Computed values

Calculations on MoCl5 adsorbed on a full inhibitor layer of (dimethylamino)trimethylsilane (bound by SiMe3(NMe2) + H* → SiC3H9* + C2H7N; 3.1 per nm²), less one molecule per cell, on hydroxylated monoclinic HfO2(-111) surface with 2.3 terminal and 2.3 bridging OH groups per nm² (in-plane cell area 1.31 nm²) with HSE06-D3(BJ)//r²SCAN+rVV10 (remark: not checked against measurements; the reference layer relaxed to a lower form) yield a molecular adsorption energy (negative if bound) of -1.66 eV.